Compound & Space group & System & Functional & Density of electronic states g(E) within roughly 0.2 eV on either side of the Fermi level [states/eV per atom] \\
\hline
WRu8 & I4/mmm & shear strain of +3% between the [001] and [110] directions & HSE12s & 0.885 \\